Hf3N4 (C2/c), interstitial helium atom by DFT-r2SCAN → binding energy of an extra helium atom to the host lattice -0.64 eV, ΔV_rel(He_i) 1.9 Å³, total magnetic moment of the cell with one extra He atom relative to the pristine cell 0.00 μ_B